Calculated properties

We ran DFT-HSE06 on TlFeCl6 (R-3) and found that its theoretical band gap is 1.80 eV. When Y3PdIn5 (P-62m, #189) (-1.5% uniaxial strain parallel to [1-100]) is calculated with DFT-r2SCAN, the theoretical band gap is 0.00 eV. We ran PBEsol+D3(BJ) on Mg2Ga2S5 (P-3m1, #164) and found that its theoretical band gap is 1.29 eV. When BaNiPdP4 (I-4m2) is calculated with DFT-HSE06, the theoretical band gap is 0.00 eV. When Bi6WO12 (R-3) is calculated with DFT-HSE06, the theoretical band gap is 3.49 eV. We ran HSE06+D3(BJ) on Re3S2Se2Te2 (P3m1) and found that its theoretical band gap is 0.00 eV. We ran DFT (LDA) on InGaTeS (R3m, #160) (Cm-type order, 100% pairs of dissimilar atoms) and found that its theoretical band gap is 0.50 eV. We ran DFT-r2SCAN on GeSi12C (R3m, #160) (under biaxial strain of +1.5% in the (0001) plane) and found that its theoretical band gap is 0.00 eV. We ran DFT-HSE06 on W2CrSe4Te2 (P3m1) (at 4 GPa) and found that its theoretical band gap is 1.15 eV. When RhCu3Ag2 (Amm2, #38) is calculated with HISS, the theoretical band gap is 0.00 eV. When SrPb3Ti4O12 (Amm2) is calculated with DFT-HSE06, the theoretical band gap is 3.04 eV. We ran LDA+SOC on MgMnNi2N (P4/mmm, #123) and found that its theoretical band gap is 0.00 eV. We ran GW (G0W0@r2SCAN) on Ca2CdPBi (Cmc2_1, #36) (-2.25% uniaxial strain parallel to [100]) and found that its theoretical band gap is 0.86 eV. When CsNaOsO4 (I-4, #82) (+1% uniaxial strain parallel to [001]) is calculated with DFT-HSE06, the theoretical band gap is 2.40 eV. When MgCd2HgTe4 (P3m1) is calculated with PBEsol+D3, the theoretical band gap is 0.71 eV. When Mg2ZnO3 (P2_1/m, #11) is calculated with DFT-HSE06, the theoretical band gap is 3.78 eV.